- MgB₂C (Cmcm), (101) slab: r2SCAN surface energy 1.5 J/m²
- Cu₂ZnBSe₃Cl (Pmn2₁), (120) slab: r2SCAN surface energy 0.2 J/m²
- Cs₄Al₂O₄(O₂) (C2/m), (401) slab: r2SCAN surface energy 0.5 J/m²
- RbSnF₃ (Pnma), (112) slab: r2SCAN surface energy 0.2 J/m²
- alpha-SeO₂, (301) slab: r2SCAN+rVV10 surface energy 0.4 J/m²
- TlPO₃ (P-42₁c), (101) slab: r2SCAN surface energy 0.2 J/m²
- MgSi₃P₂ (I-4m2), (112) slab: r2SCAN surface energy 0.9 J/m²
- TiV3O (P4/nmm), (001) surface: r2SCAN surface energy 2.7 J/m²
- tetragonal GeP, (110) slab: r2SCAN surface energy 0.6 J/m²
- CsGaBr₄ (Pnma), (001) slab: r2SCAN surface energy 0.1 J/m²
- Tl₂MgNiAl₁₀F₃₆ (P3m1), (02-21) slab: r2SCAN surface energy 0.8 J/m²
- Mg₂AlB₄O (R-3m), (0001) slab: r2SCAN surface energy 2.0 J/m²
- Ag₂BiZn₂GaTe₂O₁₂ (I4₁/acd), (112) slab: r2SCAN surface energy 1.1 J/m²
- HgZn₂ (Cmcm), (001) slab: r2SCAN+rVV10 surface energy 0.4 J/m²
- ordered MgSnAs₁.₅P₀.₅ (C2), (101) slab: r2SCAN+rVV10 surface energy 0.8 J/m²
- CaSiTeO₆ (P6₃22), (0001) slab: r2SCAN surface energy 1.1 J/m²
- Co₅CdIn₁₀ (Pm), (201) slab: r2SCAN surface energy 0.9 J/m²
- TlBaLaSi3O9 (Cc), (11-1) surface: r2SCAN surface energy 0.8 J/m²
- Pb₂NiTeO₆ (C2/m), (1-10) slab: r2SCAN surface energy 0.7 J/m²
- SiC (Pbca), (610) slab: r2SCAN surface energy 2.5 J/m²; vs observed: SiC (phase not stated): mean surface energy 2.8 J/m² (ceramic)
- RbCu3Se2 (R-3m), (10-10) surface: r2SCAN+rVV10 (remark: perhaps lowered by a distortion) surface energy 0.2 J/m²
- Ti₂VTc (Fm-3m), (110) slab: r2SCAN surface energy 2.3 J/m²
- InSb3O6 (I-42m), (112) surface: r2SCAN+rVV10 surface energy 0.6 J/m²
- BaGa₂Al₂ (I4/mmm), (112) slab: r2SCAN surface energy 0.7 J/m²